First-principles data

YCuSi2 in P21/m by DFT (r2SCAN) -> worst-axis ρ0λ 55.5 ×10⁻¹⁶ Ω m²
La2IrAgAl in P21/m by DFT (r2SCAN) -> worst-axis ρ0λ 28.4 ×10⁻¹⁶ Ω m²
Zr2Mn3Ni in R-3m by DFT (r2SCAN) -> worst-axis ρ0λ 19.0 ×10⁻¹⁶ Ω m², transport spin polarization 30 %
AgBiO(AsO4) in C2/c by DFT (r2SCAN) -> worst-axis ρ0λ 604 ×10⁻¹⁶ Ω m²
Ca2MgFeO6 in C2/m by r2SCAN+U -> worst-axis ρ0λ 42.2 ×10⁻¹⁶ Ω m², transport spin polarization -100 %
YFeCoSi2 in I-4m2 by DFT (r2SCAN) -> worst-axis ρ0λ 17.1 ×10⁻¹⁶ Ω m², transport spin polarization 14 %
Hf2CuP in P21/m by DFT (r2SCAN) -> worst-axis ρ0λ 36.2 ×10⁻¹⁶ Ω m²
Sc6As5S in C2/m by DFT (r2SCAN) -> worst-axis ρ0λ 31.9 ×10⁻¹⁶ Ω m²
Co3Pt in Cmmm by DFT (r2SCAN) -> worst-axis ρ0λ 9.32 ×10⁻¹⁶ Ω m², transport spin polarization 42 %
SrMg4Au2 in P42/mnm by DFT (r2SCAN) -> worst-axis ρ0λ 19.5 ×10⁻¹⁶ Ω m²
Ba6As2NS in P21/c by r2SCAN+rVV10 -> worst-axis ρ0λ 181 ×10⁻¹⁶ Ω m², transport spin polarization 66 %
ZrCoGe2 in P4/nmm by DFT (r2SCAN) -> worst-axis ρ0λ 24.7 ×10⁻¹⁶ Ω m²